Calculated properties

Q: What does one-shot HSE06 on r²SCAN+rVV10 orbitals and geometries give for an m-ZrO2 (010) slab in vacuum (P21/c, 6 cation layers) (with 1 HF taken up on each face per 27 Å² cell) (remark: not checked against measurements)?
A: The γ_surf (mean of both faces, relative to the crystal and free HF at 0 K) is 0.29 J/m², the formation energy relative to monoclinic P21/c bulk and gas-phase HF at 0 K is 79.6 meV per cation and the total-energy change on adsorption per HF added to the pristine slab (negative if stabilizing) is -1.689 eV.